Computed values

1. Sr<sub>2</sub>SnO<sub>4</sub> [Cmce], Ti atom occupying a Sn lattice site, 1 out of 4: DFT (r2SCAN) energy of substitution -4.82 eV
2. Y<sub>2</sub>Sc<sub>2</sub>GaN<sub>5</sub> [R3m], neutral vacancy on the Y sublattice (site 2 of 2), 30-site supercell: hybrid DFT (HSE06) (remark: doubtful: the moment doesn't fit the electron count, so bands are partly filled on this k-mesh) theoretical maximum bandgap in the neighbourhood of the Fermi energy 1.876 eV, theoretical E<sub>gap</sub> (HOMO-LUMO) 0.000 eV, net magnetic moment of the simulation cell (spin only) 1.5 Bohr magnetons, largest local spin magnetic moment μ<sub>spin</sub> 0.340 Bohr magnetons
3. HfTaCN [R-3m]: hybrid DFT (HSE06) (remark: doubtful: it includes the strain energy of another functional's geometry) formation energy from the elements -1.17 eV per atom
4. rock-salt HfN [Fm-3m], Mg substituting for Hf, 1 in 27: DFT (r2SCAN) a 4.520 angstrom, avg. dopant–NN distance (6 neighbors) 2.233 angstrom, volumetric strain based on volume per atom -0.346 %
5. Mg3ZnHf4N8 [C2]: SevenNet-0+D3(BJ) (machine-learned potential) compression modulus 151 GPa
6. Rh3Cu3S8 [R-3m], P substituting for S (next to 1 Cu and 3 Rh), 3.12% P: DFT (PBEsol) density of states within about 0.4 eV of the Fermi energy 0.570 states/eV per atom
7. Ru<sub>2</sub>Al<sub>3</sub> [I4/mmm]: PBEsol+DMFT max. long-lived d moment (PM state) 0.028 Bohr magnetons, largest unscreened (instantaneous) d-shell local moment 1.364 Bohr magnetons
8. LaCu7O12 [Im-3]: DFT (r2SCAN) a 7.286 angstrom
9. Ca<sub>4</sub>PtAu, thin (001)-oriented layer, thickness t ≈ 11 Å (ordered-cell indices), Sr substitution at the outermost Ca sites: DFT (r2SCAN) density of states within about 0.2 eV of the Fermi energy 0.605 states/eV per atom
10. SrMg<sub>3</sub>Ag<sub>2</sub> [P6/mmm], neutral vacancy on the Mg sublattice, 36-site supercell: DFT (r2SCAN) density of states within about 0.4 eV of the Fermi energy 0.492 states/eV per atom
11. PtAu<sub>2</sub> [I4/mmm]: r2SCAN+rVV10 density of states within about 0.4 eV of the Fermi energy 0.423 states/eV per atom
12. NaIBr<sub>3</sub> (100) [P-1], 11.1 Å thick layer: hybrid DFT (HSE06) theoretical band gap E<sub>g</sub> 2.40 eV
13. FeIr<sub>2</sub> (11-20) [P-3m1], 5.3 Å thick layer: DFT (PBEsol) magnetic moment 0.81 μB per atom
14. Co<sub>2</sub>Pd<sub>3</sub> (10-11) [R-3m], 4.6 Å thick layer: DFT (PBEsol) magnetic moment 0.89 μB per atom
15. Rh<sub>5</sub>Sn (010) [C2/m], 7.8 Å thick layer: DFT (PBEsol) surface energy 2.25 J/m2
16. Y5RhAu4 [P4/mmm], neutral Y-on-Au antisite (8-fold site), 40-atom cell: HISS density of states within about 0.4 eV of the Fermi energy 0.498 states/eV per atom
17. Ti<sub>2</sub>CoAl<sub>2</sub> [I4mm]: vdW-DF3-opt1 density of states within about 0.4 eV of the Fermi energy 0.825 states/eV per atom
18. Au<sub>4</sub>CuGa<sub>2</sub> [Pbam]: hybrid DFT (HSE06) (remark: doubtful: it includes the strain energy of another functional's geometry) formation energy from the elements -0.13 eV per atom
19. GdFe<sub>2</sub>B<sub>2</sub> (101) [I4/mmm], 10.0 Å thick layer: DFT (r2SCAN) (remark: doubtful: this method may have relaxed the cell to another structure than the given one) WF 4.62 eV
20. Hf2Zr2Ti3N7 [R3m]: DFT (PBEsol) formation energy from the elements -1.88 eV per atom
21. SnGe<sub>4</sub>Si [P1], neutral Ge antisite on the Si site (next to 2 Ge and 2 Sn), relative to the pure elements, supercell of 24 atoms: DFT (PBEsol) E<sub>form</sub> -0.09 eV
22. AcBr<sub>2</sub>I (110) [Cmcm], 8.9 Å thick layer: DFT-LDA ionization potential (IP) 6.17 eV
23. CrCo<sub>5</sub>As [P4/mmm]: DFT (r2SCAN) (remark: doubtful) density of states within about 0.4 eV of the Fermi energy 0.887 states/eV per atom, spin polarization near E<sub>F</sub> -73.79 %, largest local spin magnetic moment μ<sub>spin</sub> 2.426 Bohr magnetons
24. Ca<sub>2</sub>ZnO<sub>3</sub> [Cmc2<sub>1</sub>], Br atom occupying an O lattice site (4-fold site), 1 out of 24: hybrid DFT (HSE06) theoretical maximum bandgap in the neighbourhood of the Fermi energy 3.604 eV, theoretical E<sub>gap</sub> (HOMO-LUMO) 0.000 eV
25. Sr2PdO4 [Pbam], (010) surface, 4.9 Å film: r2SCAN+D3(BJ)-ATM surface energy 1.72 J/m2
26. Ti<sub>3</sub>Pd<sub>3</sub>Ge<sub>2</sub>Si (10-10) [P-62m], 17.0 Å thick layer: r2SCAN+D3(BJ)+SOC density of states within about 0.2 eV of the Fermi energy 0.677 states/eV per atom
27. Mg<sub>2</sub>Au<sub>9</sub> [P-1], neutral vacancy on the Mg sublattice, 33-atom supercell, Mg-rich conditions: DFT (PBEsol) E<sub>form</sub> 2.29 eV
28. Ba<sub>2</sub>HgPSb (010) [P2<sub>1</sub>/m], 11.7 Å thick layer: hybrid DFT (HSE06) theoretical minimum direct band gap 1.088 eV
29. TiNb<sub>2</sub>C (10-10) [P6<sub>3</sub>/mmc], 13.3 Å thick layer: DFT (r2SCAN) WF 3.46 eV
30. Pb<sub>4</sub>Cd<sub>3</sub>SnSe<sub>8</sub> [Pm], neutral Sn self-interstitial, relative to the pure elements, supercell of 32 atoms: DFT (PBEsol) (remark: doubtful: a label or description may not fit the structure that was computed) E<sub>form</sub> 1.72 eV
31. ZnAl<sub>2</sub>O<sub>4</sub> spinel, Au atom occupying an Al lattice site, 1 out of 16: DFT (PBEsol) net magnetic moment of the simulation cell (spin only) 2 Bohr magnetons, largest local spin magnetic moment μ<sub>spin</sub> 0.845 Bohr magnetons
32. half-Heusler ZrIrAs [F-43m]: HSE12s theoretical band gap E<sub>g</sub> 1.03 eV